Formula	Symmetry	Case	Functional	Shortest carbon-ruthenium distance [Å]
hexagonal Ru	P63/mmc	interstitial C paired with Mo substituting for Ru, 96-site supercell, 2.06 Å apart, sharing 4 host neighbours, C beside 5 Ru	DFT-r2SCAN	1.97